Relaxed structures from a DFT study of these cases:
- an O vacancy with added Cl near the interface of amorphous La2O3 on amorphous SiO2
- an O vacancy near the interface of amorphous La2O3 on amorphous SiO2

They can include metastable forms and reference structures, such as a clean host or a free molecule. Learned potentials proposed many of the starting structures, and made any amorphous part.

A periodic cell (ClLa36O123Si35, charge -1), relaxed in HSE06:
195
Lattice="11 0 0 0 11 0 0 0 26.0342" pbc="T T T"
Si 1.411 3.848 0.079
O 5.642 8.145 0.196
O 0.992 8.207 0.256
La 1.317 0.816 0.485
O 7.418 10.776 0.469
La 8.778 3.002 0.8
O 9.965 0.368 0.853
O 0.166 3.194 0.88
O 2.773 3.319 0.864
La 10.403 6.474 0.89
O 3.046 10.445 1.032
La 2.889 7.195 1.364
O 6.179 3.366 1.541
O 8.953 4.909 2.245
O 5.429 10.787 2.302
La 7.204 9.066 2.405
O 1.05 6.275 2.549
O 9.39 8.143 2.454
La 6.598 5.442 2.765
O 1.253 0.685 2.929
O 8.662 2.018 2.885
O 4.212 5.813 2.876
La 2.783 4.08 3.313
O 3.09 8.445 3.284
La 6.443 1.645 3.438
La 3.292 10.695 3.388
La 10.062 10.972 3.367
O 6.436 7.549 3.991
O 3.817 2.229 4.241
O 7.812 10.345 4.206
La 9.598 3.819 4.285
La 10.897 7.339 4.287
O 6.929 4.134 4.447
O 0.994 3.914 4.781
La 4.055 7.227 4.933
O 10.346 1.588 5.075
O 10.615 9.444 5.15
La 1.592 1.733 5.565
O 3.634 5.003 5.593
O 9.718 5.774 5.601
O 6.655 1.69 5.686
O 1.725 7.348 5.921
O 2.694 10.671 5.858
La 7.494 8.531 5.989
La 5.408 3.56 6.22
La 8.637 0.954 6.502
O 5.308 8.242 6.736
La 1.569 5.177 6.854
La 1.191 9.394 6.975
O 7.37 10.325 7.533
O 1.584 2.751 7.658
O 8.971 2.913 7.78
La 8.916 5.551 7.902
O 8.629 7.82 7.874
O 6.362 4.938 7.977
La 4.959 10.274 7.988
O 10.506 10.978 8.1
O 5.073 2.143 8.213
O 0.099 5.82 8.546
O 2.871 9.429 8.645
O 3.033 5.258 8.84
La 5.024 6.645 9.001
La 10.817 2.082 9.299
La 3.222 2.906 9.332
La 7.139 2.894 9.304
La 8.939 9.633 9.292
O 5.883 8.763 9.536
O 8.399 4.694 10.134
O 8.769 1.285 10.254
O 1.83 1.14 10.52
La 1.155 5.98 10.497
O 10.919 8.757 10.642
O 1.091 3.69 10.665
La 2.078 9.732 10.759
Cl 4.817 0.24 10.892
O 5.926 6.507 11.219
O 3.044 7.415 11.218
O 4.039 3.777 11.527
O 8.219 9.759 11.605
O 6.543 2.734 11.652
La 6.14 8.79 11.733
La 7.837 5.249 12.178
La 8.256 1.108 12.409
La 1.928 2.533 12.453
Si 5.259 3.258 12.492
O 10.601 6.277 12.674
La 4.073 6.136 12.819
La 10.038 8.719 12.8
O 10.956 1.547 13.04
O 1.282 9.606 13.097
O 1.83 4.978 13.217
O 8.741 3.329 13.332
O 5.774 4.548 13.316
O 4.511 2.158 13.419
O 7.99 7.471 13.371
Si 0.493 5.622 13.855
O 3.315 0.058 13.991
O 5.516 7.728 13.966
O 9.496 10.744 14.077
Si 2.008 10.198 14.399
Si 10.603 0.848 14.459
O 6.006 0.321 14.577
Si 6.984 7.72 14.626
O 10.643 4.553 14.737
Si 4.423 1.153 14.81
Si 9.396 3.506 14.78
O 0.921 6.834 14.92
O 0.925 0.18 15.168
O 2.48 8.92 15.315
O 7.338 9.155 15.315
O 9.94 2.077 15.355
O 3.469 6.36 15.433
O 8.223 4.123 15.74
Si 2.192 7.4 15.736
O 7.296 6.615 15.782
Si 6.664 10.526 15.835
O 5.599 4.744 16.265
Si 7.184 5.149 16.427
O 7.776 0.405 16.649
Si 4.19 5.431 16.611
O 5.494 10.138 16.897
O 3.053 4.353 16.997
O 2.059 7.405 17.354
O 0.976 2.845 17.751
O 4.451 6.457 17.837
Si 8.271 1.146 17.985
O 7.59 5.168 18.014
O 9.881 1.315 18.11
O 7.573 2.594 18.18
Si 2.37 3.52 18.191
Si 3.304 7.459 18.401
Si 5.199 9.863 18.444
O 3.433 2.403 18.643
O 3.901 8.927 18.58
Si 10.751 2.518 18.758
O 9.773 3.809 18.909
Si 8.153 3.931 18.893
O 6.512 9.132 19.103
O 4.863 0.238 19.233
O 7.844 0.332 19.3
O 1.935 4.493 19.426
Si 3.803 1.316 19.768
O 2.828 6.911 19.817
Si 7.627 9.914 19.983
O 0.357 2.137 20.222
O 9.083 9.218 20.178
O 2.465 0.552 20.259
O 7.663 4.045 20.428
Si 2.513 5.508 20.533
O 4.45 2.163 20.996
Si 1.137 0.998 21.08
O 3.865 4.812 21.072
O 0.348 8.179 21.142
O 0.106 10.769 21.163
Si 10.288 9.392 21.27
O 6.921 10.178 21.401
O 1.52 5.928 21.752
Si 4.425 3.528 21.856
Si 7.477 3.815 22.005
Si 1.37 7.496 22.201
O 2.885 8.125 22.172
O 5.9 3.873 22.369
O 1.672 1.533 22.514
O 8.033 2.367 22.503
O 9.566 9.374 22.7
O 8.172 4.995 22.84
Si 6.364 10.089 22.874
O 4.803 9.702 23.014
O 3.531 3.317 23.187
Si 3.897 8.401 23.381
O 6.444 0.527 23.605
O 0.854 7.812 23.693
O 7.206 8.996 23.709
Si 2.505 2.162 23.767
O 4.911 7.21 23.75
Si 7.601 1.652 23.904
Si 8.791 8.689 23.909
O 9.036 7.117 24.007
Si 8.319 5.686 24.293
O 8.872 0.887 24.573
O 1.419 2.943 24.694
O 3.065 8.733 24.739
O 0.974 10.374 24.71
O 3.432 1.304 24.768
Si 1.367 8.863 24.882
O 7.01 2.693 24.95
O 6.871 6.009 24.981
Si 5.506 6.865 25.248
O 9.249 9.319 25.314
O 9.191 4.915 25.359
La 4.908 3.539 25.76
O 1.39 5.418 25.943
Si 8.877 10.82 25.851
O 4.526 5.804 25.952
La 4.918 10.525 26.014

A periodic cell (ClLa36O123Si35, charge -1), relaxed in HSE06:
195
Lattice="11 0 0 0 11 0 0 0 26.0342" pbc="T T T"
Si 1.374 3.872 0.065
La 4.895 10.444 0.094
O 5.687 8.11 0.234
O 0.987 8.178 0.327
La 1.335 0.863 0.493
O 7.406 10.823 0.571
O 9.976 0.391 0.832
La 8.723 3.007 0.764
O 0.117 3.244 0.861
O 2.726 3.326 0.851
La 10.342 6.447 0.908
O 3.021 10.488 1.119
La 2.821 7.009 1.404
O 6.13 3.29 1.526
O 8.829 4.942 2.182
O 5.389 10.576 2.429
O 9.487 8.167 2.507
La 7.261 8.98 2.45
O 0.937 6.123 2.583
O 8.63 2.046 2.826
La 6.509 5.338 2.79
O 4.123 5.686 2.912
O 1.302 0.883 2.954
La 10.072 0.038 3.31
La 6.384 1.539 3.383
La 2.748 3.814 3.36
O 2.83 8.312 3.364
La 3.163 10.621 3.499
O 6.409 7.481 3.971
O 4.096 2.184 4.074
La 9.607 3.874 4.219
La 0.123 7.501 4.233
O 7.935 10.227 4.292
O 7.029 4.146 4.544
O 1.002 3.643 4.873
La 4.005 7.109 4.937
O 0.254 9.728 4.89
O 10.122 1.624 5.043
O 6.484 1.539 5.646
O 3.561 4.883 5.605
O 10.009 5.746 5.633
La 1.238 1.521 5.826
O 1.772 7.304 6.038
La 7.392 8.538 6.031
O 2.89 10.743 6.054
La 5.362 3.474 6.168
La 8.499 1.003 6.51
O 5.224 8.241 6.679
La 1.411 5.093 6.782
La 1.301 9.376 7.034
O 7.331 10.307 7.558
O 8.735 3.046 7.653
O 1.388 2.76 7.767
La 8.788 5.571 7.789
O 8.821 7.889 7.762
O 10.543 10.979 7.77
La 4.891 10.364 7.881
O 6.298 4.948 8.024
O 4.958 2.137 8.172
O 10.9 5.257 8.634
O 2.9 9.489 8.707
O 2.857 5.317 8.86
La 4.864 6.67 9.018
La 9.138 9.754 9.174
La 10.509 2.816 9.341
La 6.959 2.921 9.287
La 3.106 2.895 9.362
O 5.755 8.708 9.476
O 8.754 1.354 10.129
O 8.55 4.512 10.107
La 1.179 6.028 10.45
O 0.078 8.773 10.539
O 2.173 1.191 10.734
O 1.11 3.752 10.777
La 2.227 9.807 10.834
Cl 5.182 0.302 10.855
O 3.136 7.394 11.146
O 6.007 6.448 11.155
O 4.074 3.8 11.522
O 8.348 9.755 11.472
La 6.261 8.741 11.603
O 6.597 2.834 11.658
La 7.862 5.209 12.122
La 8.274 1.103 12.291
Si 5.287 3.293 12.498
La 1.992 2.547 12.561
O 10.674 6.313 12.65
La 10.091 8.73 12.719
La 4.118 6.162 12.818
O 10.969 1.527 12.974
O 1.323 9.557 13.103
O 1.905 5.04 13.245
O 8.776 3.316 13.281
O 5.794 4.579 13.337
O 8.046 7.482 13.317
O 4.569 2.161 13.412
Si 0.541 5.653 13.849
O 5.569 7.765 13.883
O 3.328 0.06 13.962
O 9.494 10.741 14.007
Si 10.6 0.843 14.395
Si 2.027 10.197 14.397
O 6.015 0.323 14.594
Si 7.028 7.733 14.564
Si 9.422 3.504 14.731
O 10.674 4.55 14.678
Si 4.448 1.148 14.8
O 0.937 6.845 14.947
O 0.924 0.187 15.12
O 9.961 2.075 15.306
O 2.494 8.944 15.346
O 7.368 9.154 15.288
O 3.505 6.4 15.449
O 8.244 4.128 15.687
O 7.314 6.612 15.714
Si 2.21 7.418 15.755
Si 6.686 10.511 15.831
O 5.615 4.761 16.261
Si 7.207 5.154 16.382
Si 4.209 5.448 16.62
O 7.798 0.382 16.655
O 5.518 10.113 16.893
O 3.065 4.368 16.987
O 2.073 7.409 17.373
O 0.986 2.859 17.741
O 4.459 6.45 17.869
Si 8.287 1.142 17.983
O 7.623 5.171 17.968
O 9.897 1.317 18.099
O 7.588 2.594 18.15
Si 2.372 3.547 18.187
Si 3.315 7.462 18.425
Si 5.208 9.868 18.443
O 3.914 8.931 18.59
O 3.431 2.434 18.655
Si 10.761 2.523 18.747
O 9.782 3.812 18.898
Si 8.163 3.934 18.864
O 6.517 9.152 19.122
O 4.861 0.257 19.205
O 7.862 0.349 19.313
O 1.921 4.531 19.41
Si 3.803 1.327 19.761
O 2.833 6.932 19.847
Si 7.616 9.942 20.014
O 0.366 2.143 20.213
O 9.06 9.233 20.242
O 2.468 0.557 20.252
O 7.661 4.043 20.397
Si 2.492 5.524 20.543
O 4.451 2.159 20.998
Si 1.14 1.003 21.075
O 3.83 4.803 21.082
O 0.317 8.187 21.214
O 0.107 10.778 21.171
Si 10.274 9.415 21.322
O 6.877 10.222 21.414
O 1.498 5.934 21.765
Si 4.42 3.526 21.854
Si 7.474 3.82 21.977
O 2.858 8.119 22.229
O 5.897 3.894 22.338
Si 1.345 7.49 22.258
O 1.671 1.538 22.511
O 8.012 2.366 22.488
O 8.177 5.002 22.804
O 9.563 9.44 22.76
Si 6.319 10.114 22.888
O 4.767 9.704 23.04
O 3.547 3.302 23.199
Si 3.876 8.401 23.431
O 6.392 0.552 23.62
O 7.176 9.025 23.713
Si 2.489 2.169 23.771
O 4.894 7.211 23.794
O 0.846 7.789 23.76
Si 7.562 1.667 23.893
Si 8.758 8.716 23.93
O 9.007 7.143 23.978
Si 8.319 5.694 24.259
O 8.81 0.886 24.592
O 1.397 2.975 24.673
O 3.387 1.31 24.798
O 3.061 8.724 24.805
O 0.963 10.349 24.776
O 6.986 2.734 24.918
O 6.873 5.995 24.957
Si 1.359 8.839 24.955
O 9.207 4.926 25.313
Si 5.518 6.843 25.273
O 9.172 9.32 25.363
La 4.869 3.499 25.744
O 1.383 5.445 25.936
Si 8.841 10.839 25.885
O 4.55 5.776 25.989
